Calculated properties

At the DD-PBE0 on HSE06 geometries level, a nitrogen vacancy defect in β-Si$_3$N$_4$ (#176) (charge -2, spin 1/2, on the N site with 3 Si at a mean 1.74 Å, about Cs symmetry, nucleus: N with 3 Si at 1.70 to 1.83 Å, 1.83 Å from the atom with the most spin) shows an isotropic hyperfine parameter A$_{iso}$ of ¹⁴N of 43.7 MHz, a nitrogen-14 anisotropic hyperfine parameter (A∥ − a)/2 of 2.31 MHz, an e²Qq/h (¹⁴N) of -2.42 MHz and a net unpaired spin inside the atomic Voronoi polyhedron of 0.063 electrons.

At the PBEsol on HSE06 geometries level, a boron-for-gallium substitution in hexagonal GaN (charge +1, spin 1/2, about C3v symmetry, nucleus: N with 4 Ga at 1.94 to 1.95 Å, 2.98 Å from the atom with the most spin, mean of 3 alike) shows an isotropic hyperfine parameter A$_{iso}$ of ¹⁴N of 3.06 MHz, a nitrogen-14 anisotropic hyperfine parameter (A∥ − a)/2 of 2.96 MHz, an e²Qq/h (¹⁴N) of 0.28 MHz and a net unpaired spin inside the atomic Voronoi polyhedron of 0.055 electrons.